Crystal & Symmetry & Case & Method & Result \\
\hline
Mg4AuBi2Sb3 & Pm & +2.4% uniaxial strain along [100] & GGA-PBE & maximum first-shell Au–neighbour separation r$_{max}$ 2.760 Å; average lateral strain -0.642 % \\
AuCoIn$_{2}$ & Cmmm & (100) biaxial strain, ε = +2% & GGA-PBE & maximum first-shell Au–neighbour separation r$_{max}$ 2.906 Å; (100) out-of-plane strain -1.418 % \\